DFT results

| formula | space group | system | theory | remark | result |
|---|---|---|---|---|---|
| AgAu10Sb2Zn | No. 139 | - | PET-MAD-S 1.6 (machine-learned potential) | - | formation energy from the elements 0.00 eV per atom |
| FeSSe | No. 198 | - | r2SCAN+rVV10 | - | hole effective mass (harmonic mean over directions) 3.334 m_0 |
| RuNiCu | P3m1 | - | HSE | - | D(E) averaged from about 0.4 eV below to about 0.4 eV above EF 0.728 states/eV per atom |
| Hg2ZnTe3 | Cc | (010) surface, 20.3 Å film | GGA-PBEsol | - | γ_surf 0.25 J m⁻² |
| S3TeW2 | No. 12 | two-dimensional (2D) nanosheet, 2-layer-thick film | r2SCAN+D3(BJ) | - | computed bandgap energy 1.03 eV |
| In6Rh5 | No. 71 | (001) facet, 13.6 Å thick film | r2SCAN+SOC | doubtful: it includes the strain energy of another functional's geometry | γ_surf 1.12 J m⁻² |
| GeSi5VW2 | No. 42 | (100) facet, 4.5 Å thick film | PBEsol+DMFT | - | computed bandgap energy 0.00 eV |
| Hg2SeTe | No. 31 | (100) facet, 4.5 Å thick film | PET-OMAD-S+D3(BJ) (machine-learned potential) | - | γ_surf 0.34 J m⁻² |